DFT results

1. CH3NHCHCH2/Rh(111): optB88-vdW//rev-vdW-DF2 (remark: the same calculation in rev-vdW-DF2 missed its lab check) adsorbate binding energy (negative = attractive) -1.95 eV, energy of formation from CH4(g), NH3(g) and H2(g) 1.61 eV